We ran HSE06 on cuprous selenocyanate (CuSeCN) (P63mc) and found that its calculated band gap is 3.1 eV. When TlFeO2 (I-42d) is calculated with r²SCAN, the mean electron effective mass is 0.88 electron masses. We ran r²SCAN on Ba2Ti2SiO8 (Pna21) and found that its density is 4.33 g/cm³, its energy above competing phases is 43 meV/atom and its cohesive energy is 6.44 eV/atom. We ran r²SCAN+rVV10 on CaGe3Te4 (Pm-3m) and found that its volume is 28 Å³ per atom. When BaAlBS4 (I222) is calculated with r²SCAN, the calculated least direct gap is 3.42 eV. When SrSnGeSe3S (P21/m) is calculated with at 0 K, the Pockels tensor, the largest clamped Pockels coefficient r is 0.00 pm/V, the largest clamped n³r over the permittivity along the field is 0.00 pm/V and the clamped n³r in the best direction is 0.0 pm/V. We ran r²SCAN on SrBe2Ge2 (P4/nmm) and found that its density is 4.88 g/cm³, its energy above competing phases is 59 meV/atom, its cohesive energy is 3.71 eV/atom and its states at Fermi level is 0.15 per eV per atom. We ran r²SCAN on Na2TiMoO6 (R3) and found that its formation energy is -2.5 eV per atom.